Computed values

Crystal, Symmetry, Case, Functional, Remark, Result
4H-silicon carbide, -, "defect pair of an As atom occupying a Si lattice site and a Cl atom occupying a C lattice site (AsSi–ClC), on the hexagonal site of C and the hexagonal site of Si, net spin 0 μB at charge 0 and 1 μB at charge -1", HISS + one-dimensional multiphonon theory with HSE06 coupling, "depends on the cell's size; the carrier changes its orbital on the way; such values missed their lab check badly, and real capture can be far faster", direct multiphonon capture cross-section at 300 K (electron capture at charge 0) 2.1e-16 cm²
(101) face of alpha-cristobalite (SiO2) bearing 4.9 silicon-bonded CH3 groups per square nanometer, -, "O atom (in O4Ru; bonded to Ru, and to Si of the surface) of reacted RuO4 (turned into CH3O4Ru (with CH3 from the slab, on Si)), coverage 0.61 per nm²", r2SCAN ΔSCF on r2SCAN+rVV10 geometries, not checked against measurements; other products may be lower, core-level O 1s binding-energy shift (relative to O bonded to Ru in gaseous RuO4) -2.79 eV; initial-state part of the O 1s shift (relative to O bonded to Ru in gaseous RuO4) -2.26 eV; final-state (screening) part of the O 1s shift (relative to O bonded to Ru in gaseous RuO4) -0.53 eV
bare Cu(100), -, "C atom (bonded to 3 H and C; one of 2 alike) of intact adsorbed Ru(EtCp)2, coverage 0.99 per nm²", PBEsol ΔSCF on r2SCAN+rVV10 geometries, "its lab check passed, but had no case like this; partly dissociated, with a bond stretched by over 18%", "core-level C 1s binding energy (from the Fermi level, calibrated to one measured line) 285.09 eV"
cubic indium phosphide, F-43m, "defect pair of a Cd atom occupying an In lattice site and an O atom occupying a P lattice site (CdIn–OP), charge 0, atom: P with 3 In at 2.53 to 2.56 Å and 1 Cd at 2.54 Å, 2.5 Å from the defect", r2SCAN ΔSCF, "such values missed their lab check, which had only other elements; HSE06 may give another structure; one k-point can split like atoms by about 0.3 eV", core-level P 2p binding-energy shift (relative to the perfect crystal) -0.22 eV; initial-state part of the P 2p shift (relative to the perfect crystal) -0.22 eV; final-state (screening) part of the P 2p shift (relative to the perfect crystal) 0.00 eV
"InGaZnO4 (amorphous, OH coverage 6.9 nm⁻²)", -, "reaction O-H* + Zr(NMe2)4 → O-Zr(NMe2)3* + HNMe2 (first ligand exchange), 1.16 nm² cell", rev-vdW-DF2//r2SCAN+rVV10, not checked against measurements; crowded by its periodic images; one patch of a glass that a learned potential made, adsorption energy before reaction (negative if bound) -2.42 eV
amorphous In-Ga-Zn-O (In:Ga:Zn = 5:1:3), -, "O atom (bonded to 2 In and 2 Zn; 2.04 Å from the defect) at an O vacancy (charge +2; the missing O was bonded to 2 In and 1 Ga; nearest metals In at 1.4 Å, In at 2.5 Å, Zn at 2.9 Å, Ga at 3.0 Å and Zn at 3.3 Å)", DFT (r2SCAN), "not checked against measurements; a learned potential made the glass; includes a lasting rearrangement of the glass; without the cell's charged background, about 0.2 eV higher per unit of positive charge; with the core hole its sign may differ", initial-state O 1s binding-energy shift (relative to its element's mean in the defect-free film) -0.06 eV; initial-state O 1s binding-energy shift (relative to the same atom without the defect) 0.08 eV
individual Sb atom on the (211) surface of W, -, -, DFT (PBEsol), -, distance to the nearest W atom (at its lowest site) 2.79 Å; height above the clean surface's outermost atom (at its lowest site) 1.45 Å; Bader charge (at its lowest site) -0.35 e; magnitude of its Hirshfeld spin moment (at its lowest site) 0.00 μB
Pt, Fm-3m, "in tension along [111], other stresses relaxed", DFT (r2SCAN), "a lower, probably false magnetic state was set aside; past the first instability in r2SCAN", distance between the Pt-Pt neighbours that the load stretches most (at 20% tensile strain) 3.135 Å; distance between the Pt-Pt neighbours that the load stretches most (at 22.5% tensile strain) 3.182 Å; distance between the Pt-Pt neighbours that the load stretches most (at 25% tensile strain) 3.231 Å; distance between the Pt-Pt neighbours that the load stretches most (at 27.5% tensile strain) 3.279 Å; distance between the Pt-Pt neighbours that the load stretches most (at 30% tensile strain) 3.328 Å
Al substituting for Ga near the pseudomorphic Al0.25Ga0.75N/GaN(0001) interface, -, "6.2 Å into the GaN from interface 1, the Ga face, (0001), of GaN against Al0.25Ga0.75N, at a site bonded to 4 N", HISS, one site in one model; shallow levels aren't counted, stable charge across the gap of GaN 0.00 e
product complex of the gas-phase protolysis Mo(N(CH3)2)4 + (CH3)2NNH2 → Mo(CH3N(CH3)NH)(N(CH3)2)3 + HN(CH3)2, -, singlet, ωB97M-V//ωB97X-D3(BJ), not checked against measurements, enthalpy at 298 K relative to the separated reactants -52.8 kJ/mol
C, Fd-3m, "O on C's site next to O on C's site, charge -1, spin 1/2, about Cs symmetry, nucleus: C with 4 C at 1.48 to 1.55 Å, 1.48 Å from the atom with the most spin, mean of 2 alike", r2SCAN on HSE06 geometries, in a test radical the isotropic part was over 25% off the all-electron value, isotropic ¹³C hyperfine coupling a -26.4 MHz; axial ¹³C hyperfine coupling b (A∥ = a + 2b) 1.14 MHz
α-Al2O3, R-3c, "Zr on Al's site next to interstitial H, charge +1, spin 1/2, about C1 symmetry, nucleus: H with 1 O at 1.59 Å and 1 Zr at 1.93 Å, part of the defect and with the most spin", hybrid DFT (HSE06), this charge is never the stable one, isotropic ¹H hyperfine coupling a 1039 MHz; axial ¹H hyperfine coupling b (A∥ = a + 2b) 12.7 MHz; net spin on the atom (in its Voronoi cell) 0.537 electrons; net s spin on the atom (in its PAW sphere) 0.269 electrons; net p spin on the atom (in its PAW sphere) 0.006 electrons
pristine Ir(111), -, "ordered monolayer of the sulfonic acid C4H10O3S (R-SO3H → RSO3* + ½ H2, R = butyl), 3.93 molecules per nm², 1 per cell", r2SCAN+rVV10 on rev-vdW-DF2 geometries, not checked against measurements, work function of the uncoated surface 5.64 eV
a-GaZnO (Ga:Zn = 5:1), -, "Ga atom (bonded to 5 O; 3.31 Å from the defect) at interstitial H (charge +1; as a hydroxyl; nearest metals Ga at 2.3 Å, Zn at 2.4 Å, Zn at 2.8 Å, Ga at 3.0 Å and Ga at 3.3 Å)", HSE06 on r2SCAN geometries, such values missed their lab check; a learned potential made the glass, quadrupole coupling C_Q of ⁷¹Ga 20.4 MHz
chd adsorbed on Ru(0001) precovered with 2.0 CH2CHCHCH2 per nm², -, "1.02 nm² cell, chd: 1,3-cyclohexadiene", RPBE//rev-vdW-DF2, the same calculation in rev-vdW-DF2 missed its lab check on clean surfaces, adsorption energy (negative if bound) -0.01 eV; change in adsorption energy from the clean surface (positive if weaker) 0.71 eV
clean (-111) face of ZrO2 in the monoclinic phase, -, "Ta atom (bonded to 5 Cl, and to O of the surface) of intact adsorbed TaCl5, coverage 0.75 per nm²", r2SCAN ΔSCF on r2SCAN+rVV10 geometries, not checked against measurements; less sure for a transition metal in a compound, core-level Ta 4f7/2 binding-energy shift (relative to Ta bonded to 5 Cl in gaseous TaCl5) -1.91 eV; initial-state part of the Ta 4f7/2 shift (relative to Ta bonded to 5 Cl in gaseous TaCl5) -0.61 eV; final-state (screening) part of the Ta 4f7/2 shift (relative to Ta bonded to 5 Cl in gaseous TaCl5) -1.30 eV